Formula & Symmetry & System & Functional & Result \\
\hline
CoGeO3(OH) & No. 4 & treated as non-magnetic & r²SCAN & enthalpy of formation -1.4 eV atom⁻¹ \\
potassium tetrabromomercurate & No. 4 & - & HSE06 & theoretical band gap 3.5 eV \\
FeAlO2(OH)2 & No. 6 & - & r²SCAN & enthalpy of formation -1.9 eV atom⁻¹ \\
cobalt dioxide & No. 87 & treated as non-magnetic & r²SCAN & enthalpy of formation -1.0 eV atom⁻¹ \\
CsMoCl4 (cesium molybdenum chloride) & No. 38 & - & r²SCAN+U & maximum local magnetic moment 2.08 Bohr magnetons; volume magnetization μ_0M 0.00 T; energy change from FM to the most stable non-FM ordering -39 meV per magnetic atom \\
Na2EuS2 (sodium europium sulfide) & No. 164 & - & r²SCAN+rVV10 & ρ 3.68 g/cc; energy above the convex hull of competing phases 53 meV per atom; cohesive energy (E_coh) 3.87 eV atom⁻¹ \\
ScVAl4 intermetallic & No. 216 & treated as non-magnetic & r²SCAN & K_0 113 GPa \\
RaCuSi2O6 & No. 123 & - & r²SCAN+rVV10 & average volume per atom 14 Å^3/atom \\
Lu2NpSc2Pt5 intermetallic & No. 63 & - & r²SCAN & enthalpy of formation -1.3 eV atom⁻¹ \\
Fr2NaAcCl6 & Fm-3m & - & DD-RSH-CAM with spin-orbit coupling & offset of the lowest direct gap above the band gap calculated with DD-RSH-CAM 0.00 eV \\
NaMnFeH7 & R3m & - & PBE & ρ 2.35 g/cc; energy above the convex hull of competing phases 104 meV per atom; cohesive energy (E_coh) 2.53 eV atom⁻¹ \\
Na5VO4(SO4) & No. 4 & - & r²SCAN & ρ 2.44 g/cc; cohesive energy (E_coh) 4.52 eV atom⁻¹ \\
HoAu4 intermetallic & No. 25 & - & PBE & shear modulus 21 GPa; Young's modulus E 60 GPa \\
HgAl2Te4 (mercury aluminum telluride) & No. 82 & - & r²SCAN & average volume per atom 33 Å^3/atom \\
NiCoF6 (nickel cobalt fluoride) & No. 163 & - & r²SCAN+U & ρ 4.53 g/cc \\
CsPt intermetallic & No. 194 & - & r²SCAN+rVV10 & average volume per atom 36 Å^3/atom \\